Calculated properties

Q: What does r2SCAN on r2SCAN+rVV10 geometries give for an N atom (in C2H6N; bonded to 2 C, and to Si of the surface; N-C 1.46 Å, N-surface Si 1.71 Å) of reacted Sn(NMe2)4 (split into C4H12Cl2N2Sn (with Cl2 from the slab, with no bond to the surface) and 2 × C2H6N (on Si)) on Si(100)-(2×1), with one Cl on each dimer atom (coverage 0.85 per nm²) (remark: other products may be lower)?
A: The ground-state Bader charge of N is -1.59 e, the q_Bader(N) with the core hole (hole charge included) is -1.36 e and the number of electrons gained by the adsorbate on core-hole formation from Bader analysis, which overestimates the charge transfer is 0.26.

Task: estimate the HSE06 on r2SCAN geometries result for migration of the aluminum interstitial in tetragonal Nb4N3 [I4/mmm, #139] (remark: not checked against measurements; a hybrid on so coarse a k-mesh is unreliable in a metal).
Answer: migration barrier within the (001) plane 2.90 eV

Q: What does PBEsol ΔSCF on r2SCAN+rVV10 geometries give for a surface O atom (bonded to H and 2 Al, and to Hf of the adsorbate; donating an H bond to O; 0.1 Å above the adsorbate-free surface's top heavy atom; one of 2 alike) beside the adsorbed product of the step O-H* + Hf(OtBu)4 → O-Hf(OtBu)3* + tBuOH on hydroxylated α-Al2O3(0001) surface with 15.3 bridging OH groups per nm² (adsorbate coverage of 0.73 per nm²) (remark: its lab check passed, but had no case like this; the product may have lower forms)?
A: The O 1s core-level binding energy (CLBE, from the surface's pre-adsorption vacuum level, aligned to one measured peak) is 535.79 eV and the O 1s binding energy shift relative to the substrate peak is 1.45 eV.

Task: estimate the ωB97M-V//r2SCAN+rVV10 with a CCSD(T) cluster correction result for the reaction O-Sn(NMe2)3* → O-SnH(NMe2)2* + MeN=CH2 (β-hydride elimination; following O-H* + Sn(NMe2)4 → O-Sn(NMe2)3* + HNMe2; the grafted Sn is bonded to one O of the surface) on α-cristobalite SiO2(101) with 4.9 Q3 silanols (single Si-OH) per nm² (1.63 nm² supercell) (remark: not checked against measurements).
Answer: reaction barrier 2.46 eV

Task: estimate the HSE06 result for tetragonal HfSiSe [P4/nmm, #129] (r2SCAN lattice parameters and atomic positions).
Answer: (ρ₀λ)_a, constant mean free path 22.7 ×10⁻¹⁶ Ω m², resistivity–mean free path product for transport along c, constant-λ approximation 155 ×10⁻¹⁶ Ω m² and resistivity-mean free path product ρλ in the constant-λ approximation (from the orientationally averaged conductivity) 31.8 ×10⁻¹⁶ Ω m²

Q: What does BEEF-vdW + harmonic transition-state theory on rescaled rev-vdW-DF2 geometries and vibrations give for inward diffusion of H at the Ru/Si-terminated CsCl-type RuSi(110) surface (1.4 H/nm², most stable surface site → most stable subsurface site within the top 2.15 Å, no tunneling correction) (remark: not checked against measurements)?
A: The log₁₀(k/s⁻¹) at 200 °C is 1.0, the log₁₀(k/s⁻¹) at 300 °C is 3.2 and the log₁₀(k/s⁻¹) at 400 °C is 4.7.

Q: What does B2GP-PLYP-D3(BJ)//ωB97X-D3(BJ) give for bond scission in a free C2F5COF molecule to form C2F5 and FCO (parent molecule: pentafluoropropionyl fluoride) (remark: not checked against measurements)?
A: The BDE at 0 K is 3.58 eV.

Task: estimate the PBEsol + defect scattering theory result for tungsten on the scandium site (WSc) in cubic Al3Sc [Pm-3m, #221] (remark: not checked against measurements).
Answer: dilute-limit defect resistivity per at.% 12.6 μΩ cm per at.%

Task: estimate the HSE06 (partly with r2SCAN force constants) + T-matrix and Boltzmann transport result for boron on the phosphorus site (BP) in zinc-blende GaP (charge state -2, free-carrier scattering neglected, defect concentration 1 × 10²⁰ cm⁻³) (remark: the same calculation in r2SCAN missed its lab check on dopants that give free carriers).
Answer: mean phonon-defect scattering rate at 0.5 THz (mass perturbation only) 0.00072 ns⁻¹, mean phonon-defect scattering rate at 1 THz (mass perturbation only) 0.012 ns⁻¹, mean phonon-defect scattering rate at 1.5 THz (mass perturbation only) 0.067 ns⁻¹, mean phonon-defect scattering rate at 2 THz (mass perturbation only) 0.25 ns⁻¹ and mean phonon-defect scattering rate at 3 THz (mass perturbation only) 2.4 ns⁻¹

Task: estimate the r2SCAN+rVV10 result for a silicon dangling bond back-bonded to three silicon atoms near the interface of HfO2 with Si(001) (0.7 Å into the Si from interface 2, the lower (001) face of Si against HfO2, total charge 0, reaction: Si• + H2O → Si-OH + H) (remark: one path at one site in one model; the released atom ends up bonded, not free; an end point may not be fully relaxed; the path dips below its end; not checked against measurements).
Answer: ΔEFS vs. DB⁰ + H2O(g) -1.39 eV

Q: What does r2SCAN+rVV10 give for ZrO2 in the tetragonal P42/nmc structure with Nd replacing 18.8% of the cations, charge-balanced by vacancies on 4.69% of the O sites (zero stress, one Zr26Nd6O61 special quasirandom structure (SQS)) (remark: the tetragonal cell is distorted, and is tetragonal only on average; nearer to cubic than to tetragonal)?
A: The average QTAIM atomic charge of Nd is 2.22 e, the average QTAIM atomic charge of Zr is 2.68 e and the average QTAIM atomic charge of O is -1.36 e.

Q: What does a collision-limit estimate on PBE0-D3(BJ) give for the gas-phase reaction Zr(MeCp)(NH2)3 → Zr(MeCp)(NH2)2 + NH2 (remark: not checked against measurements)?
A: The log10 of an upper bound on the high-pressure rate constant in s⁻¹ at 200 °C is -23.3, the log10 of an upper bound on the high-pressure rate constant in s⁻¹ at 300 °C is -16.0 and the log10 of an upper bound on the high-pressure rate constant in s⁻¹ at 400 °C is -10.9.

Task: estimate the r2SCAN result for an O atom (bonded to 2 In and 2 Zn; 3.81 Å from the defect) at an O vacancy (charge +2; the missing O was bonded to 3 In; nearest metals In at 2.1 Å, In at 2.2 Å, In at 2.3 Å, In at 3.2 Å and In at 3.3 Å) in a-InGaZnO (In:Ga:Zn = 3:1:1) (remark: such values missed their lab check; a learned potential made the glass).
Answer: C_Q(¹⁷O) 2.30 MHz and quadrupolar asymmetry parameter ηQ 0.68

Q: What does ωB97M-V//ωB97X-D3(BJ) give for the gas-phase dissociation TaF4(OSiMe3)⁻ → TaF3(OSiMe3) + F⁻ (remark: not checked against measurements)?
A: The ΔE_diss(0 K) is 3.58 eV.

Task: estimate the rev-vdW-DF2 on r2SCAN+rVV10 geometries result for one Cl2 molecule in organosilicate glass (SiCOH) with CH3/Si = 2/3 (Si27C18O45H54 model) (lowest-energy interstitial site of one cell, centre 1.96 Å from the nearest pristine host atom, shortest contact with the host Cl···H 2.74 Å) (remark: not checked against measurements; the glass is a bond-switching model; for the intact gas, which may also react with the glass).
Answer: gas insertion energy E_ins (w.r.t. the free gas, negative for binding) -0.25 eV

Q: What does scalar-relativistic LDA give for the isolated neutral Cl–Ni diatomic system (ΔE = E_pair − ΣE_atom, lowest electronic state identified) (remark: not checked against measurements)?
A: The pair potential V(r) at r = 0.5 Å is 903.8 eV, the pair potential V(r) at r = 0.6 Å is 505.2 eV, the pair potential V(r) at r = 0.7 Å is 273.5 eV, the pair potential V(r) at r = 0.8 Å is 152.8 eV, the pair potential V(r) at r = 0.9 Å is 89.17 eV and the pair potential V(r) at r = 1 Å is 53.86 eV.